{"formula": "tetragonal Mg2CdZnSe4", "sg": "P-4m2, no. 115", "case": "+2% biaxial strain parallel to (110)", "xc": "DFT (PBEsol)", "E_strain [meV per atom]": 2.944, "avg. in-plane stress (+ = tension) [GPa]": 0.904}
{"formula": "tetragonal Mg4CuGa", "sg": "I422, no. 97", "case": "+1.5% biaxial strain parallel to (100)", "xc": "DFT (r2SCAN)", "remark": "doubtful", "E_strain [meV per atom]": 1.172}
{"formula": "Ga4Al2P3As3", "sg": "P-4m2", "case": "+1.5% uniaxial strain along [100]", "xc": "PET-OMat-S (machine-learned potential)", "E_strain [meV per atom]": 1.690, "stress along the uniaxial loading direction (positive for tension) [GPa]": 1.609}
{"formula": "rhombohedral FrLuSe2", "sg": "R-3m, no. 166", "case": "(10-10) biaxial strain, ε∥ = +1.6%, ε⊥ = 0", "xc": "DFT (r2SCAN)", "E_strain [meV per atom]": 4.922, "avg. in-plane stress (+ = tension) [GPa]": 1.475}
{"formula": "monoclinic Zn2HgAsI3", "sg": "Pm, no. 6", "case": "+0.8% biaxial strain parallel to (010)", "xc": "DFT (r2SCAN)", "E_strain [meV per atom]": 0.487, "avg. in-plane stress (+ = tension) [GPa]": 0.275}
{"formula": "tetragonal YPt3P", "sg": "P4mm, no. 99", "case": "-1% biaxial strain parallel to (001)", "xc": "PET-MAD-S 1.6 (machine-learned potential)", "E_strain [meV per atom]": 2.228, "avg. in-plane stress (+ = tension) [GPa]": -2.116}
{"formula": "trigonal Mo3S3Se2Te", "sg": "P3m1, no. 156", "case": "+1.6% strain along [1-100], no Poisson relaxation", "xc": "GFN1-xTB (tight binding)", "remark": "doubtful: it relaxed to a cell whose proportions differ from the given one's by over 8%", "E_strain [meV per atom]": 2.048, "stress along the uniaxial loading direction (positive for tension) [GPa]": 2.142}
{"formula": "tetragonal CsK4CuO2Se", "sg": "P4/mmm, no. 123", "case": "+1.5% [001] uniaxial strain", "xc": "PBEsol+D3", "E_strain [meV per atom]": 1.046, "stress along the uniaxial loading direction (positive for tension) [GPa]": 0.796}
{"formula": "zinc-blende CdS", "case": "under +6.75% shear between [001] and [110]", "xc": "Stillinger-Weber (force field)", "E_strain [meV per atom]": 16.42, "tangential stress [GPa]": 3.131}
{"formula": "Bi2STeCl2", "sg": "P3m1", "case": "+1% uniaxial strain along [0001]", "xc": "r²SCAN+D3(BJ)", "E_strain [meV per atom]": 0.168, "stress along the uniaxial loading direction (positive for tension) [GPa]": 0.175}
{"formula": "hexagonal CdSe", "case": "+0.5% biaxial strain parallel to (10-10)", "xc": "PET-OMat-S (machine-learned potential)", "E_strain [meV per atom]": 0.322, "avg. in-plane stress (+ = tension) [GPa]": 0.340}
{"formula": "rhombohedral Sb2Se2Te", "sg": "R3m, no. 160", "case": "-1% [0001] uniaxial strain", "xc": "optB86b-vdW", "E_strain [meV per atom]": 0.330, "stress along the uniaxial loading direction (positive for tension) [GPa]": -0.333}